Computed values

| Formula | Symmetry | System | Method | Remark | Result |
|---|---|---|---|---|---|
| rhombohedral Pb2Sn2S3Se | R-3m, no. 166 | (10-10) surface plane, 3.6 Å film | r²SCAN | - | mean NN distance 2.631 Å; film thickness (nucleus to nucleus) 2.969 Å; shortest interatomic distance d_min 2.451 Å |
| tetragonal MgMnPd6 | I4mm, no. 107 | (100) surface plane, 5.8 Å film | GGA-PBEsol | - | mean NN distance 2.685 Å; film thickness (nucleus to nucleus) 3.946 Å; shortest interatomic distance d_min 2.639 Å |
| cubic NiAl12 | Im-3, no. 204 | (001) surface plane, 7.5 Å film | r²SCAN | - | mean NN distance 2.611 Å; film thickness (nucleus to nucleus) 6.457 Å; shortest interatomic distance d_min 2.505 Å |
| orthorhombic FeCoPI | Pmm2, no. 25 | isolated sheet, 3 layers | r2SCAN+rVV10 | - | mean NN distance 2.228 Å; vertical distance between the top and bottom atoms 13.48 Å; average layer-to-layer distance 5.393 Å |
| monoclinic PdCo3SiGe3 | Cm, no. 8 | (010) surface plane, 5.4 Å film | r²SCAN | - | mean NN distance 2.299 Å; film thickness (nucleus to nucleus) 4.181 Å; shortest interatomic distance d_min 2.226 Å |
| hexagonal ScMnGe | P-62m, no. 189 | (10-10) surface plane, 11.3 Å film | GGA-PBEsol | - | mean NN distance 2.552 Å; film thickness (nucleus to nucleus) 10.12 Å; shortest interatomic distance d_min 2.435 Å |
| triclinic LaPd8In2 | P-1, no. 2 | (010) surface plane, 6.2 Å film | r²SCAN | - | mean NN distance 2.740 Å; film thickness (nucleus to nucleus) 5.350 Å; shortest interatomic distance d_min 2.704 Å |
| TaNbWSi6 | Fmm2 | (100) surface, 4.6 Å film | r²SCAN | - | mean NN distance 2.535 Å; film thickness (nucleus to nucleus) 2.779 Å; shortest interatomic distance d_min 2.505 Å |
| B3 AlAs | - | (110) surface plane, 8.0 Å film | r²SCAN | - | mean NN distance 2.429 Å; film thickness (nucleus to nucleus) 6.476 Å; shortest interatomic distance d_min 2.419 Å |
| tetragonal Mn3FeNi2 | P4/mmm, no. 123 | (110) surface plane, 6.0 Å film | GGA-PBEsol | doubtful | mean NN distance 2.387 Å; film thickness (nucleus to nucleus) 4.264 Å; shortest interatomic distance d_min 2.270 Å |
| MgGa5 | C2/m | (010) surface, 8.0 Å film | GGA-PBEsol | - | mean NN distance 2.839 Å; film thickness (nucleus to nucleus) 6.266 Å; shortest interatomic distance d_min 2.797 Å |
| rhombohedral Hf3SSe2Te3 | R3, no. 146 | isolated sheet, 2 layers | r2SCAN+D3(BJ) | - | mean NN distance 2.677 Å; vertical distance between the top and bottom atoms 9.796 Å; average layer-to-layer distance 6.494 Å |
| BaMgIn2Ga2 | P-3m1 | - | r²SCAN | - | mean NN distance 2.996 Å; lattice parameter a 4.837 Å; length of lattice vector c 7.739 Å; mean Ga–neighbor distance (7 nearest neighbors) 2.987 Å; mean In–neighbor distance (7 nearest neighbors) 2.974 Å |
| rhombohedral AuBi2Sb | R-3m, no. 166 | (10-10) surface plane, 7.4 Å film | r²SCAN | - | mean NN distance 2.853 Å; film thickness (nucleus to nucleus) 6.609 Å; shortest interatomic distance d_min 2.783 Å |
| Cd3Zn3S4Se2 | C2 | (100) surface, 12.1 Å film | HSE | - | mean NN distance 2.393 Å; film thickness (nucleus to nucleus) 10.80 Å; shortest interatomic distance d_min 2.272 Å |
| orthorhombic K3Na2I5 | Immm, no. 71 | (010) surface plane, 13.7 Å film | HSE | - | mean NN distance 3.360 Å; film thickness (nucleus to nucleus) 10.88 Å; shortest interatomic distance d_min 3.195 Å |
| hexagonal Sc6AgTe2 | P-62m, no. 189 | (10-10) surface plane, 20.2 Å film | r²SCAN | - | mean NN distance 2.896 Å; film thickness (nucleus to nucleus) 18.31 Å; shortest interatomic distance d_min 2.751 Å |
| monoclinic ScPb2BiO6 | P21/c, no. 14 | (010) surface plane, 11.7 Å film | HSE | - | mean NN distance 2.104 Å; film thickness (nucleus to nucleus) 11.62 Å; shortest interatomic distance d_min 1.964 Å |
| tetragonal ScRh2Si2 | I4/mmm, no. 139 | (100) surface plane, 7.9 Å film | r²SCAN | - | mean NN distance 2.447 Å; film thickness (nucleus to nucleus) 6.136 Å; shortest interatomic distance d_min 2.315 Å |
| orthorhombic MgZnO2 | Pna21, no. 33 | (100) surface plane, 8.5 Å film | r²SCAN | - | mean NN distance 1.906 Å; film thickness (nucleus to nucleus) 6.542 Å; shortest interatomic distance d_min 1.854 Å |
| GeS | R3m | (11-20) surface, 11.3 Å film | GGA-PBEsol | - | mean NN distance 2.435 Å; film thickness (nucleus to nucleus) 9.369 Å; shortest interatomic distance d_min 2.380 Å |
| WCu4Al3 | P4/mmm | (110) surface, 9.7 Å film | r²SCAN | - | mean NN distance 2.496 Å; film thickness (nucleus to nucleus) 8.467 Å; shortest interatomic distance d_min 2.418 Å |
| trigonal Au2Cu2Sn3Bi | P3m1, no. 156 | (11-20) surface plane, 4.3 Å film | r²SCAN | - | mean NN distance 2.594 Å; film thickness (nucleus to nucleus) 2.576 Å; shortest interatomic distance d_min 2.548 Å |
| tetragonal BaMgGa3 | I-4m2, no. 119 | (100) surface plane, 13.5 Å film | GGA-PBEsol | - | mean NN distance 2.806 Å; film thickness (nucleus to nucleus) 11.72 Å; shortest interatomic distance d_min 2.586 Å |